Calculated properties

r2SCAN meta-GGA predicts that B_Si (site 2 of 3) in rhombohedral Si7CGe6 (R3) (1 in 14) has a theoretical widest gap in the density of states around E_F of 0.619 eV and a theoretical energy of the lowest unoccupied state relative to the highest occupied state of 0.000 eV. DFT (PBEsol) predicts that a (100) slab of tetragonal Ga2Al3As3Sb2 (I-4m2) (4.2 Å film) has an E_vac − E_CBM of 3.95 eV.